Compound & Symmetry & Functional & Result \\
\hline
NbTaC$_{2}$ & P$\bar{3}$m1 & PBEsol & heat of formation -0.3 eV per atom \\
C15 Zn$_{2}$Hf & Fd$\bar{3}$m & r²SCAN & Voigt–Reuss–Hill shear modulus 68.21 GPa; Young's modulus (Voigt–Reuss–Hill average) 172.4 GPa; elastic constant C$_{11}$ 209.8 GPa; elastic constant C$_{12}$ 77.31 GPa; elastic constant C$_{44}$ 69.55 GPa; ν$_{H}$ 0.264 \\